Crystal & Space group & Theory & Result \\
\hline
CsNpSnSe3 & P2_1/m & r²SCAN+rVV10 shifted to the HSE06 gap & refractive index extrapolated to infinite wavelength 2.54; high-frequency dielectric constant ε_∞ 6.43; refractive index at 589 nm 2.81; long-wavelength birefringence 0.500; birefringence at 589 nm 0.573; direct-transition absorption onset at α = 1 × 10⁴ cm⁻¹ 1.86 eV \\
Hg2Cd2ZnSe5 & I-4m2 & r²SCAN+rVV10 & elastic constant C11 79.2 GPa; elastic constant C12 32.5 GPa; elastic constant C13 50.1 GPa; elastic constant C33 70.1 GPa; elastic constant C44 21.8 GPa; elastic constant C66 8.8 GPa \\
CaCuTeF & P4/nmm & r²SCAN shifted to the HSE06 gap & ordinary refractive index at 589 nm 2.85; refractive index along the c axis at 589 nm 2.70 \\
SrLuAgS3 & C2/m & r2SCAN meta-GGA & calculated minimum vertical gap between the valence and conduction bands 1.24 eV \\
CsPaTe2Cl & P21/m & r²SCAN+rVV10 shifted to the HSE06 gap & calculated onset energy in excess of the band gap E_g 0.13 eV; direct-transition absorption onset at α = 10 × 10⁴ cm⁻¹ 3.75 eV; absorption coefficient at 589 nm from direct transitions 0.00 per μm; ideal solar conversion efficiency of a 0.5 micron thick PV cell without phonon-assisted absorption 10.7 % \\
NdCdGa & P-62m & r2SCAN meta-GGA & Ga 4p orbital occupancy per atom 2.8; DOS-weighted average of E − E_F over occupied Ga 4p states -1.93 eV \\
CdZn(SeCN)4 & I-4 & r2SCAN meta-GGA & effective mass of conduction electrons within the a–b plane 1.6 m_0; electron effective mass along c 1.4 m_0 \\
WMoCo2P4 & P-6m2 & r2SCAN meta-GGA & average W Bader charge 0.99 e; average Mo Bader charge 0.86 e; average Co Bader charge 0.20 e; average P Bader charge -0.57 e \\
FeSn3(PO4)6 & R3 & r²SCAN+U & bulk modulus B_0 52 GPa \\
Ca2Pd3AgSb4 & P-4m2 & r2SCAN meta-GGA & density of states at the Fermi level with spin-orbit coupling 0.31 per eV per atom \\
RbTl2GeS3 & C2/m & r²SCAN+rVV10 & distance between the nearest germanium and sulfur atoms 2.21 angstrom; distance between the nearest thallium and sulfur atoms 3.12 angstrom; distance between the nearest rubidium and sulfur atoms 3.21 angstrom \\
TaCrNi & Amm2 & r2SCAN meta-GGA & Ta-site μ_spin magnitude (incl. SOC) 0.24 Bohr magnetons; Cr-site μ_spin magnitude (incl. SOC) 1.68 Bohr magnetons; total spin moment (SOC included) 0.60 μB per formula unit \\
Sc2GaAl3 & Pmm2 & r2SCAN meta-GGA & distance between the nearest gallium and aluminum atoms 2.53 angstrom; closest Al–Al contact distance 2.55 angstrom; distance between the nearest scandium and aluminum atoms 2.99 angstrom; distance between the nearest scandium and gallium atoms 3.00 angstrom \\
CoSi4 & P3_121 & r2SCAN meta-GGA & intraband plasma frequency 2.31 eV; Fermi velocity v_F (rms) 2.97 ×10⁵ m/s; λ × ρ_0 31.4 ×10⁻¹⁶ Ω m²; lowest plasma frequency ω_p 2.26 eV; maximum Drude plasma frequency 2.42 eV; ρ_0λ along the best axis 30.9 ×10⁻¹⁶ Ω m² \\
NdCoGa & Pnma & r2SCAN meta-GGA & partial DOS of Nd 5d states at E_F per eV and Nd atom 0.55; partial DOS of Co 3d states at E_F per eV and Co atom 0.50; partial DOS of Ga 4s states at E_F per eV and Ga atom 0.016; partial DOS of Ga 4p states at E_F per eV and Ga atom 0.40 \\
InIrSe3 & C2/m & r²SCAN+rVV10 & cell volume per atom 24 A^3/atom \\